Calculations on CsO2Cl (space group #15) with DFT-LDA (remark: doubtful: it includes the strain energy of another functional's geometry) yield a formation enthalpy of -0.96 eV/atom.